r2SCAN predicts that Na6MnO4 (space group P6_3mc, no. 186) has a formation energy from the elements of -1.48 eV per atom. PBEsol predicts that EuRhIr (space group Imma, no. 74) has a Hubbard-I promotion energy of an f electron into empty conduction states of 6.2 eV. r²SCAN+U gives Ba3BiMnF5 (space group P4/nmm, no. 129) a formation energy from the elements of -3.29 eV per atom. r2SCAN gives Tl2BiF5 (space group P2_1/m, no. 11) a volume per atom of 18.8 Å³/atom. r2SCAN predicts that RbAl(CN2)2 (space group I4/mcm, no. 140) has a total magnetic moment per atom of 0.00 Bohr magnetons per atom. r²SCAN+U predicts that Ca2CuUO6 (space group P2/m, no. 10) has a total magnetic moment per atom of 0.00 Bohr magnetons per atom. r²SCAN+rVV10 gives VMoSeS3 (space group P3m1, no. 156) (remark: the magnetic order is undecided) a total magnetic moment per atom of 0.17 Bohr magnetons per atom. r²SCAN+U predicts that SrFeO3 (space group R-3m) has a mass per unit volume of 5.29 g/cm3, an energy relative to competing phases of 41 meV/atom and an electronic DOS g(E_F) of 0.09 per eV per atom. As measured, SrFeO3 (perovskite, Pm-3m) has a density of 5.488 g/cm³ (from unit-cell volume).